Computed values

monoclinic Sr<sub>4</sub>CdHgAs<sub>4</sub> (Cm) by DD-RSH-CAM+SOC => theoretical band gap 0.88 eV